Within HSE06, a vacancy of O next to a vacancy of Si in alpha-quartz SiO2 (P3221) (charge -1, spin 1/2, about C1 symmetry, nucleus: O with 1 Si at 1.60 Å, 2.43 Å from the atom with the most spin) is found to have a ¹⁷O isotropic hyperfine coupling constant of -79.2 MHz, an anisotropic part b of the ¹⁷O hyperfine interaction (A∥ = a_iso + 2b) of -72.7 MHz, an oxygen-17 quadrupole coupling constant (QCC) of -7.49 MHz, a η of 0.61, a net unpaired spin inside the atomic Voronoi polyhedron of 0.471 electrons and a s contribution to the site's PAW-sphere spin magnetisation of 0.013 electrons.